Computed values

tin at the Σ9 (221)[1-10] symmetric tilt grain boundary in fcc rhodium, one solute atom per 0.87 nm²; GGA-PBEsol (remark: only its sign in r2SCAN was checked against measurements); Rice-Wang strengthening energy per solute atom (positive = strengthening, negative = embrittling), solute in its most stable site on either fracture surface -1.60 eV